r²SCAN gives cubic Sc$_{2}$OsZn in Fm$\bar{3}$m a root-mean-square Fermi velocity of 5.46 10⁵ m/s, a plasma frequency along a of 4.55 eV, a plasma frequency along b of 4.55 eV and a plasma frequency along c of 4.55 eV.
r²SCAN predicts that orthorhombic Zr$_{3}$GaC in Cmcm has a root-mean-square Fermi velocity of 3.90 10⁵ m/s, a plasma frequency along a of 5.39 eV, a plasma frequency along b of 2.49 eV and a plasma frequency along c of 2.64 eV.
r²SCAN gives Hf4ZrN4 in I4/m a root-mean-square Fermi velocity of 4.93 10⁵ m/s, a plasma frequency along a of 4.66 eV, a plasma frequency along b of 4.66 eV and a plasma frequency along c of 4.08 eV.
r²SCAN predicts that NiAs-type AlP has a root-mean-square Fermi velocity of 7.80 10⁵ m/s, a plasma frequency along a of 2.75 eV, a plasma frequency along b of 2.75 eV and a plasma frequency along c of 3.70 eV.
r²SCAN predicts that orthorhombic WAl$_{4}$ in Cmmm has a root-mean-square Fermi velocity of 5.20 10⁵ m/s, a plasma frequency along a of 3.87 eV, a plasma frequency along b of 4.92 eV and a plasma frequency along c of 6.35 eV.
r²SCAN gives Sc3SiN in Cmcm a root-mean-square Fermi velocity of 3.57 10⁵ m/s, a plasma frequency along a of 5.19 eV, a plasma frequency along b of 2.23 eV and a plasma frequency along c of 1.84 eV.
r²SCAN predicts that tetragonal Ti$_{2}$Si in I4/mmm has a root-mean-square Fermi velocity of 3.74 10⁵ m/s, a plasma frequency along a of 3.15 eV, a plasma frequency along b of 3.15 eV and a plasma frequency along c of 3.38 eV.
r²SCAN predicts that orthorhombic Ti$_{3}$CN$_{2}$ in Immm has a root-mean-square Fermi velocity of 6.34 10⁵ m/s, a plasma frequency along a of 6.30 eV, a plasma frequency along b of 6.94 eV and a plasma frequency along c of 5.44 eV.
r²SCAN gives hexagonal SrHf$_{3}$N$_{4}$ in P6$_{3}$/mmc a root-mean-square Fermi velocity of 7.06 10⁵ m/s, a plasma frequency along a of 4.90 eV, a plasma frequency along b of 4.90 eV and a plasma frequency along c of 3.98 eV.
r²SCAN predicts that D023 HfAl3 in I4/mmm has a root-mean-square Fermi velocity of 7.30 10⁵ m/s, a plasma frequency along a of 5.08 eV, a plasma frequency along b of 5.08 eV and a plasma frequency along c of 3.67 eV.
r²SCAN predicts that tetragonal Rh$_{2}$TiSn in I4/mmm has a root-mean-square Fermi velocity of 3.30 10⁵ m/s, a plasma frequency along a of 1.80 eV, a plasma frequency along b of 1.80 eV and a plasma frequency along c of 3.82 eV.
r²SCAN predicts that monoclinic Li$_{6}$Hg$_{3}$Tl in P2$_{1}$/m has a root-mean-square Fermi velocity of 7.53 10⁵ m/s, a plasma frequency along a of 4.61 eV, a plasma frequency along b of 5.46 eV and a plasma frequency along c of 4.42 eV.
r²SCAN gives hexagonal BaPt in P6$_{3}$/mmc a root-mean-square Fermi velocity of 5.23 10⁵ m/s, a plasma frequency along a of 2.23 eV, a plasma frequency along b of 2.23 eV and a plasma frequency along c of 2.61 eV.
r²SCAN predicts that hexagonal Ti$_{6}$Si$_{2}$B in P$\bar{6}$2m has a root-mean-square Fermi velocity of 3.18 10⁵ m/s, a plasma frequency along a of 1.86 eV, a plasma frequency along b of 1.86 eV and a plasma frequency along c of 4.46 eV.
r²SCAN gives orthorhombic Mg$_{2}$Ir$_{2}$Ge in Immm a root-mean-square Fermi velocity of 7.29 10⁵ m/s, a plasma frequency along a of 6.84 eV, a plasma frequency along b of 5.23 eV and a plasma frequency along c of 4.19 eV.
r²SCAN gives trigonal Sc$_{2}$Rh$_{3}$In in P$\bar{3}$m1 a root-mean-square Fermi velocity of 3.95 10⁵ m/s, a plasma frequency along a of 2.17 eV, a plasma frequency along b of 2.17 eV and a plasma frequency along c of 2.06 eV.
r²SCAN gives tetragonal Y$_{5}$Cd$_{4}$Al in P4/mmm a root-mean-square Fermi velocity of 3.82 10⁵ m/s, a plasma frequency along a of 3.48 eV, a plasma frequency along b of 3.48 eV and a plasma frequency along c of 2.49 eV.
r²SCAN gives tetragonal TaRh$_{4}$Ga$_{3}$ in I4/mmm a root-mean-square Fermi velocity of 3.60 10⁵ m/s, a plasma frequency along a of 4.97 eV, a plasma frequency along b of 4.97 eV and a plasma frequency along c of 1.61 eV.
r²SCAN predicts that trigonal SbTe$_{2}$ in P$\bar{3}$m1 has a root-mean-square Fermi velocity of 10.69 10⁵ m/s, a plasma frequency along a of 6.95 eV, a plasma frequency along b of 6.95 eV, a plasma frequency along c of 8.13 eV and a mean plasma frequency within the layers in r2SCAN of 6.95 eV.
r²SCAN predicts that AgAuZn2 in Fm-3m has a root-mean-square Fermi velocity of 14.87 10⁵ m/s, a plasma frequency along a of 9.28 eV, a plasma frequency along b of 9.28 eV and a plasma frequency along c of 9.28 eV.
r²SCAN predicts that Sc2CdN in Cmcm has a root-mean-square Fermi velocity of 2.97 10⁵ m/s, a plasma frequency along a of 3.86 eV, a plasma frequency along b of 1.33 eV and a plasma frequency along c of 2.23 eV.
r²SCAN gives ScHf4N4 in I4/m a root-mean-square Fermi velocity of 5.13 10⁵ m/s, a plasma frequency along a of 3.79 eV, a plasma frequency along b of 3.79 eV and a plasma frequency along c of 4.73 eV.
r²SCAN predicts that hexagonal Sc$_{2}$SbTe in P6$_{3}$/mmc has a root-mean-square Fermi velocity of 3.88 10⁵ m/s, a plasma frequency along a of 3.59 eV, a plasma frequency along b of 3.59 eV and a plasma frequency along c of 2.01 eV.
r²SCAN gives tetragonal Sr$_{2}$Nb$_{5}$O$_{9}$ in P4/mmm a root-mean-square Fermi velocity of 5.72 10⁵ m/s.